Simulation summary

Compound & Space group & Case & Theory & Result \\
\hline
Pd9CuBi2 & P4/mmm & Ni substituting for Pd (site 4 of 4), 1 in 18 & PBEsol & electronic DOS in a window of about ±0.4 eV centered on the Fermi energy 0.714 states/eV per atom; spin polarisation in the vicinity of the Fermi level -9.00 %; total magnetization of the cell 0.934 Bohr magnetons; highest spin magnetic moment among all atomic sites 0.398 Bohr magnetons \\
RuIr$_{3}$ intermetallic & C2/m & In substitutional on Ir (site 3 of 3), 1-in-24 replacement & HSE06 & electronic DOS in a window of about ±0.4 eV centered on the Fermi energy 0.647 states/eV per atom \\
Y4Ni4Ga & C2/m & - & HSE06 & electronic DOS in a window of about ±0.4 eV centered on the Fermi energy 0.614 states/eV per atom \\
Sr$_{2}$Cu$_{3}$InSn$_{4}$ intermetallic & P-4m2 & Zn substitutional on Cu (5-fold site), 1-in-12 replacement & PBEsol & electronic DOS in a window of about ±0.4 eV centered on the Fermi energy 0.308 states/eV per atom \\